DFT results

KFeO3 in R-3; PBEsol; formation energy from the elements: -1.37 eV/atom